Calculated properties

formula & space group & functional & result \\
\hline
Pt$_{9}$YCa$_{2}$ & R$\bar{3}$m & DFT (r2SCAN) & imaginary part of the interband dielectric function at 0.5 eV 72; imaginary part of the interband dielectric function at 0.75 eV 58; imaginary part of the interband dielectric function at 1 eV 49; imaginary part of the interband dielectric function at 1.25 eV 41; imaginary part of the interband dielectric function at 1.5 eV 35; imaginary part of the interband dielectric function at 2 eV 21 \\
Sr2LaIn & P4mm & DFT (r2SCAN) & imaginary part of the interband dielectric function at 0.5 eV 29; imaginary part of the interband dielectric function at 0.75 eV 38; imaginary part of the interband dielectric function at 1 eV 33; imaginary part of the interband dielectric function at 1.25 eV 27; imaginary part of the interband dielectric function at 1.5 eV 21; imaginary part of the interband dielectric function at 2 eV 11 \\
Au$_{5}$Cu$_{6}$Ni & Cmmm & DFT (r2SCAN) & imaginary part of the interband dielectric function at 3 eV 7.8; imaginary part of the interband dielectric function at 5 eV 5.1 \\
RuV$_{2}$ & Cmcm & DFT (r2SCAN) & imaginary part of the interband dielectric function at 0.5 eV 74; imaginary part of the interband dielectric function at 0.75 eV 55; imaginary part of the interband dielectric function at 1 eV 42; imaginary part of the interband dielectric function at 1.25 eV 39; imaginary part of the interband dielectric function at 1.5 eV 36; imaginary part of the interband dielectric function at 2 eV 37 \\
Hg$_{3}$Ca$_{4}$Sb & I4/mmm & DFT (r2SCAN) & imaginary part of the interband dielectric function at 0.5 eV 50; imaginary part of the interband dielectric function at 0.75 eV 44; imaginary part of the interband dielectric function at 1 eV 30; imaginary part of the interband dielectric function at 1.25 eV 17; imaginary part of the interband dielectric function at 1.5 eV 21; imaginary part of the interband dielectric function at 2 eV 13 \\
LaBiSb & Cmce & r²SCAN+rVV10 & imaginary part of the interband dielectric function at 0.5 eV 47; imaginary part of the interband dielectric function at 0.75 eV 19; imaginary part of the interband dielectric function at 1 eV 13; imaginary part of the interband dielectric function at 1.25 eV 15; imaginary part of the interband dielectric function at 1.5 eV 13; imaginary part of the interband dielectric function at 2 eV 11 \\
Zn2In2F7 & C2/m & DFT (r2SCAN) & imaginary part of the interband dielectric function at 0.5 eV 0.00; imaginary part of the interband dielectric function at 0.75 eV 0.00; imaginary part of the interband dielectric function at 1 eV 0.00; imaginary part of the interband dielectric function at 1.25 eV 0.00; imaginary part of the interband dielectric function at 1.5 eV 0.00; imaginary part of the interband dielectric function at 2 eV 0.27 \\
Y2HfZrAs4 & P2/m & DFT (r2SCAN) & imaginary part of the interband dielectric function at 0.5 eV 11; imaginary part of the interband dielectric function at 0.75 eV 9.6; imaginary part of the interband dielectric function at 1 eV 7.6; imaginary part of the interband dielectric function at 1.25 eV 6.0; imaginary part of the interband dielectric function at 1.5 eV 6.2; imaginary part of the interband dielectric function at 2 eV 7.9 \\
Cu$_{2}$YSr & P4/mmm & DFT (r2SCAN) & imaginary part of the interband dielectric function at 3 eV 9.4; imaginary part of the interband dielectric function at 5 eV 5.5 \\
PtLa$_{3}$NTe & P2$_{1}$/m & r²SCAN+rVV10 & imaginary part of the interband dielectric function at 0.5 eV 33; imaginary part of the interband dielectric function at 0.75 eV 27; imaginary part of the interband dielectric function at 1 eV 16; imaginary part of the interband dielectric function at 1.25 eV 8.7; imaginary part of the interband dielectric function at 1.5 eV 5.5; imaginary part of the interband dielectric function at 2 eV 3.5 \\
SrAu2Zn5 & Immm & DFT (r2SCAN) & imaginary part of the interband dielectric function at 0.5 eV 76; imaginary part of the interband dielectric function at 0.75 eV 52; imaginary part of the interband dielectric function at 1 eV 42; imaginary part of the interband dielectric function at 1.25 eV 30; imaginary part of the interband dielectric function at 1.5 eV 24; imaginary part of the interband dielectric function at 2 eV 18 \\
In$_{8}$Zn$_{3}$Ba$_{3}$ & Immm & DFT (r2SCAN) & imaginary part of the interband dielectric function at 0.5 eV 87; imaginary part of the interband dielectric function at 0.75 eV 64; imaginary part of the interband dielectric function at 1 eV 44; imaginary part of the interband dielectric function at 1.25 eV 36; imaginary part of the interband dielectric function at 1.5 eV 31; imaginary part of the interband dielectric function at 2 eV 25 \\
WNb$_{4}$Ta$_{4}$ & I4/mmm & DFT (r2SCAN) & imaginary part of the interband dielectric function at 0.5 eV 129; imaginary part of the interband dielectric function at 0.75 eV 40; imaginary part of the interband dielectric function at 1 eV 15; imaginary part of the interband dielectric function at 1.25 eV 11; imaginary part of the interband dielectric function at 1.5 eV 12; imaginary part of the interband dielectric function at 2 eV 14 \\
Sn$_{4}$PtIr$_{3}$Ba$_{2}$ & P$\bar{4}$m2 & DFT (r2SCAN) & imaginary part of the interband dielectric function at 0.5 eV 68; imaginary part of the interband dielectric function at 0.75 eV 49; imaginary part of the interband dielectric function at 1 eV 37; imaginary part of the interband dielectric function at 1.25 eV 23; imaginary part of the interband dielectric function at 1.5 eV 17; imaginary part of the interband dielectric function at 2 eV 15 \\
Sn$_{2}$RhTi$_{6}$ & P$\bar{6}$2m & DFT (r2SCAN) & imaginary part of the interband dielectric function at 0.5 eV 47; imaginary part of the interband dielectric function at 0.75 eV 34; imaginary part of the interband dielectric function at 1 eV 30; imaginary part of the interband dielectric function at 1.25 eV 31; imaginary part of the interband dielectric function at 1.5 eV 27; imaginary part of the interband dielectric function at 2 eV 18 \\
RhMnHf$_{2}$ & Fm$\bar{3}$m & DFT (r2SCAN) & imaginary part of the interband dielectric function at 3 eV 19; imaginary part of the interband dielectric function at 5 eV 11 \\